compound  symmetry  case  theory  result
In6SbAs2P3  P31m  +1% biaxial strain in the (0001) plane  PBE  lowest zone-center optical phonon frequency (negative if imaginary) 43.19 cm⁻¹
InGa3S4  P3m1  -  r2SCAN+D3(BJ)  lowest zone-center optical phonon frequency (negative if imaginary) 22.33 cm⁻¹
SiGe  Cm  +1.6% biaxial strain in the (010) plane, other dimensions held  Tersoff (force field)  lowest zone-center optical phonon frequency (negative if imaginary) 142.9 cm⁻¹
WZ aluminium arsenide  -  -3% (10-10) biaxial strain  MS2  lowest zone-center optical phonon frequency (negative if imaginary) 62.27 cm⁻¹
ordered Sn₀.₃₇₅Si₀.₆₂₅  Pmm2, #25  -  PET-OMat-S (machine-learned potential)  lowest zone-center optical phonon frequency (negative if imaginary) 48.12 cm⁻¹
Ge₃Hf₃N₈  P-6, #174  -  PBE  lowest zone-center optical phonon frequency (negative if imaginary) 67.41 cm⁻¹; average electronic part of the relative permittivity 5.858; n_avg (long-wavelength limit, mean over directions) 2.420
ZrTiNbN3  I4mm  -  PET-OMat-S (machine-learned potential)  lowest zone-center optical phonon frequency (negative if imaginary) 131.8 cm⁻¹
awaruite (Ni₃Fe)  -  -  EAM (force field)  lowest zone-center optical phonon frequency (negative if imaginary) 283.8 cm⁻¹